Within SevenNet-l3i5 (machine-learned potential), BiRuO3 in No. 161 is found to have an elastic constant C44 of 54.88 GPa.

Within LAK, K2SnGeCl6 in No. 6 (under biaxial strain of -1.5% in the (100) plane) is found to have a volume of 29.2 Å³ per atom.

InGaNSb in No. 8 was studied in r²SCAN+rVV10, where its volume equals 20.6 Å³ per atom.

Within GFN1-xTB (tight binding), Sn2Si3CGe4 in No. 160 (remark: without LO-TO splitting) is found to have a highest zone-center phonon of 490 cm⁻¹.